DFT results

compound & space group & system & functional & remark & net moment [μB per atom] \\
\hline
Ce2O2S & P-3m1, trigonal & - & r2SCAN & - & 0.40 \\
MnNi3 & I4/mmm, tetragonal & (100) surface plane, 5.3 Å thick film & r2SCAN & - & 1.54 \\
FeCo2Pt3Ni2 & P4mm, tetragonal & (110) surface plane, 3.8 Å thick film & r2SCAN & - & 1.31 \\
TaCrAlC & - & (10-10) slab, slab thickness of about 8 Å, indexed in the ordered cell, Al atoms nearest the surface replaced with Si & PBEsol & doubtful & 0.09 \\
NiAu & - & (001) film, about 14 Å thick & r2SCAN & - & 0.35 \\
Mn2PtPd & Pmmm, orthorhombic & - & MS1 & not the ground state & 2.24 \\
Co2FeNi6 & P-1, triclinic & - & r2SCAN & - & 1.21 \\
ZnMoF6 & C2/m, monoclinic & two-dimensional structure, 2 ML & HLE17 & - & 0.25 \\